Computed values

- aluminum–antimony neutral-atom pair in isolation, lowest-lying electronic state obtained: scalar-relativistic r2SCAN energy separation of the two lowest-lying electronic configurations found at an internuclear distance of 0.45 Å 0.02 eV, energy separation of the two lowest-lying electronic configurations found at an internuclear distance of 0.5 Å 0.77 eV, energy separation of the two lowest-lying electronic configurations found at an internuclear distance of 0.6 Å 0.57 eV, energy separation of the two lowest-lying electronic configurations found at an internuclear distance of 1.8 Å 0.93 eV, energy separation of the two lowest-lying electronic configurations found at an internuclear distance of 2 Å 0.16 eV, energy separation of the two lowest-lying electronic configurations found at an internuclear distance of 2.2 Å 0.41 eV
- copper–indium neutral-atom pair in isolation, lowest-lying electronic state obtained: scalar-relativistic r2SCAN energy separation of the two lowest-lying electronic configurations found at an internuclear distance of 0.45 Å 0.13 eV, energy separation of the two lowest-lying electronic configurations found at an internuclear distance of 0.8 Å 0.67 eV, energy separation of the two lowest-lying electronic configurations found at an internuclear distance of 0.9 Å 0.43 eV, energy separation of the two lowest-lying electronic configurations found at an internuclear distance of 1.1 Å 0.90 eV, energy separation of the two lowest-lying electronic configurations found at an internuclear distance of 1.2 Å 0.19 eV, energy separation of the two lowest-lying electronic configurations found at an internuclear distance of 1.3 Å 0.30 eV
- argon–tantalum neutral-atom pair in isolation, lowest-lying electronic state obtained: scalar-relativistic r2SCAN energy separation of the two lowest-lying electronic configurations found at an internuclear distance of 1.6 Å 0.08 eV, energy separation of the two lowest-lying electronic configurations found at an internuclear distance of 1.8 Å 0.10 eV, energy separation of the two lowest-lying electronic configurations found at an internuclear distance of 2 Å 0.03 eV, energy separation of the two lowest-lying electronic configurations found at an internuclear distance of 2.4 Å 0.01 eV, energy separation of the two lowest-lying electronic configurations found at an internuclear distance of 2.6 Å 0.05 eV, energy separation of the two lowest-lying electronic configurations found at an internuclear distance of 2.8 Å 0.11 eV
- nitrogen–manganese neutral-atom pair in isolation, lowest-lying electronic state obtained: scalar-relativistic r2SCAN energy separation of the two lowest-lying electronic configurations found at an internuclear distance of 0.4 Å 0.18 eV, energy separation of the two lowest-lying electronic configurations found at an internuclear distance of 0.45 Å 0.03 eV, energy separation of the two lowest-lying electronic configurations found at an internuclear distance of 0.5 Å 0.08 eV, energy separation of the two lowest-lying electronic configurations found at an internuclear distance of 0.6 Å 0.03 eV, energy separation of the two lowest-lying electronic configurations found at an internuclear distance of 0.7 Å 0.48 eV, energy separation of the two lowest-lying electronic configurations found at an internuclear distance of 1.2 Å 0.67 eV